Simulation summary

ZnAuSb (P63mc), +3% biaxial strain in the (0001) plane, other dimensions held; GGA-PBEsol; electronic DOS in a window of about ±0.2 eV centered on the Fermi energy 0.326 states/eV per atom; half-trace of the in-plane stress tensor (compression negative) 1.674 GPa
AgPbSeBr (P4/nmm); r²SCAN; electronic DOS in a window of about ±0.2 eV centered on the Fermi energy 0.162 states/eV per atom
epsilon-dititanium nitride, -1.5% uniaxial strain along [001]; r²SCAN; electronic DOS in a window of about ±0.2 eV centered on the Fermi energy 0.447 states/eV per atom; E$_{strained}$ − E$_{unstrained}$ 3.789 meV per atom; uniaxial stress σ (positive in tension) -6.657 GPa
TiNbMo6 (P4/mmm); rMS-RPBEl; electronic DOS in a window of about ±0.2 eV centered on the Fermi energy 0.599 states/eV per atom
Ti$_4$VN$_4$ (I4/m, tetragonal); BEEF-vdW; electronic DOS in a window of about ±0.2 eV centered on the Fermi energy 0.491 states/eV per atom
Mg2HfAsO6 (R3); rMS-RPBEl (remark: doubtful: the average over energy may be far from the value at the Fermi level itself, and can even change the other way); electronic DOS in a window of about ±0.2 eV centered on the Fermi energy 0.376 states/eV per atom
TaTi$_2$Se$_6$ (C2/m, monoclinic), -3.6% biaxial strain in the (001) plane; r2SCAN+D3(BJ); electronic DOS in a window of about ±0.2 eV centered on the Fermi energy 0.408 states/eV per atom; E$_{strained}$ − E$_{unstrained}$ 14.04 meV per atom; half-trace of the in-plane stress tensor (compression negative) -2.592 GPa
Ti$_2$GaN (P6$_3$/mmc, hexagonal), +1.6% uniaxial strain along [1-100]; GGA-PBEsol; electronic DOS in a window of about ±0.2 eV centered on the Fermi energy 0.424 states/eV per atom; E$_{strained}$ − E$_{unstrained}$ 2.635 meV per atom; uniaxial stress σ (positive in tension) 4.148 GPa
CsPrS$_2$ (R-3m, rhombohedral); BEEF-vdW (remark: doubtful: the cells may be in different spin or electronic states, so their differences needn't come from the stated change); electronic DOS in a window of about ±0.2 eV centered on the Fermi energy 1.881 states/eV per atom; Fermi-surface average of v$_F$ 0.405 10⁵ m/s; maximum atom-resolved spin moment 1.960 μB
Zr$_2$InN (P6$_3$/mmc, hexagonal), -0.5% uniaxial strain along [0001]; MGGAC; electronic DOS in a window of about ±0.2 eV centered on the Fermi energy 0.401 states/eV per atom
VNi$_2$Si (P2$_1$/m, monoclinic); WC; electronic DOS in a window of about ±0.2 eV centered on the Fermi energy 0.703 states/eV per atom
B1 neptunium monotelluride; PBEsol+SOC; electronic DOS in a window of about ±0.2 eV centered on the Fermi energy 3.524 states/eV per atom; maximum atom-resolved spin moment 3.557 μB; max. abs. orbital moment on a single atom 3.465 μB
Mg$_4$Pt$_2$GaSn (P-6m2, hexagonal), +1% uniaxial strain along [1-100]; r²SCAN; electronic DOS in a window of about ±0.2 eV centered on the Fermi energy 0.167 states/eV per atom; E$_{strained}$ − E$_{unstrained}$ 0.637 meV per atom; uniaxial stress σ (positive in tension) 1.072 GPa
BaCuAg$_2$In (I4mm, tetragonal), +3% uniaxial strain along [001]; GGA-PBEsol; electronic DOS in a window of about ±0.2 eV centered on the Fermi energy 0.520 states/eV per atom; E$_{strained}$ − E$_{unstrained}$ 1.891 meV per atom; uniaxial stress σ (positive in tension) 0.771 GPa
CaRhF$_6$ (R-3m, rhombohedral); AM05; electronic DOS in a window of about ±0.2 eV centered on the Fermi energy 0.776 states/eV per atom
TaMoRuRh$_5$ (Pmm2, orthorhombic); DFT-LDA; electronic DOS in a window of about ±0.2 eV centered on the Fermi energy 0.579 states/eV per atom
Pd$_7$Pb (Fm-3m, cubic), at 8 GPa; r²SCAN; electronic DOS in a window of about ±0.2 eV centered on the Fermi energy 1.113 states/eV per atom
Cr (Im-3m), +1% biaxial strain in the (001) plane, other dimensions held; TPSS; electronic DOS in a window of about ±0.2 eV centered on the Fermi energy 0.694 states/eV per atom; Fermi-surface average of v$_F$ 5.273 10⁵ m/s; E$_{strained}$ − E$_{unstrained}$ 4.524 meV per atom; half-trace of the in-plane stress tensor (compression negative) 6.490 GPa
WNi8 (I4/mmm); BEEF-vdW; electronic DOS in a window of about ±0.2 eV centered on the Fermi energy 1.270 states/eV per atom
CaFe2Si2 (I4/mmm), -3% uniaxial strain along [001]; DFT-LDA; electronic DOS in a window of about ±0.2 eV centered on the Fermi energy 0.734 states/eV per atom; maximum atom-resolved spin moment 0.000 μB; E$_{strained}$ − E$_{unstrained}$ 4.309 meV per atom; uniaxial stress σ (positive in tension) -3.664 GPa
ScTiPd (P-62m, hexagonal), on the lattice of ScTiNi; r2SCAN+rVV10; electronic DOS in a window of about ±0.2 eV centered on the Fermi energy 0.676 states/eV per atom
Ag2Si3 (P-3m1), on the lattice of Pt2Si3; MGGAC; electronic DOS in a window of about ±0.2 eV centered on the Fermi energy 0.378 states/eV per atom
Cr$_4$CoNiB$_4$ (Pmmm, orthorhombic), +2% biaxial strain in the (100) plane; revTPSS; electronic DOS in a window of about ±0.2 eV centered on the Fermi energy 0.686 states/eV per atom
KHfS$_2$ (R-3m, rhombohedral); HSE12s; electronic DOS in a window of about ±0.2 eV centered on the Fermi energy 0.307 states/eV per atom; Fermi-surface average of v$_F$ 6.697 10⁵ m/s
Ta$_2$NbW$_2$Mo$_4$ (C2/m, monoclinic); MS0; electronic DOS in a window of about ±0.2 eV centered on the Fermi energy 0.428 states/eV per atom
A15 Ta$_3$Au, +2.4% uniaxial strain along [110], other dimensions held; GGA-PBEsol; electronic DOS in a window of about ±0.2 eV centered on the Fermi energy 1.465 states/eV per atom; E$_{strained}$ − E$_{unstrained}$ 8.571 meV per atom; uniaxial stress σ (positive in tension) 6.806 GPa
FeNi$_5$ (P-62m, hexagonal), on the lattice of PdNi5; MS-B86bl; electronic DOS in a window of about ±0.2 eV centered on the Fermi energy 0.947 states/eV per atom; electron spin polarization in an energy window around E$_F$ -65.64 %; maximum atom-resolved spin moment 3.055 μB
CrOF$_2$ (P4/mmm, tetragonal); MS0 (remark: not the ground state); electronic DOS in a window of about ±0.2 eV centered on the Fermi energy 0.148 states/eV per atom; electron spin polarization in an energy window around E$_F$ 100 %; maximum atom-resolved spin moment 2.183 μB
VTa2NiSi4 (Pmm2), at 3 GPa; r²SCAN; electronic DOS in a window of about ±0.2 eV centered on the Fermi energy 0.355 states/eV per atom
TiV5Mo2 (I4/mmm); HSE; electronic DOS in a window of about ±0.2 eV centered on the Fermi energy 1.107 states/eV per atom
TiWMn (I4mm, tetragonal); SCAN; electronic DOS in a window of about ±0.2 eV centered on the Fermi energy 0.415 states/eV per atom; Fermi-surface average of v$_F$ 5.515 10⁵ m/s
Sc$_2$CuGeO$_5$ (P3m1, trigonal); rev-vdW-DF2; electronic DOS in a window of about ±0.2 eV centered on the Fermi energy 0.447 states/eV per atom; electron spin polarization in an energy window around E$_F$ -6.04 %; maximum atom-resolved spin moment 0.221 μB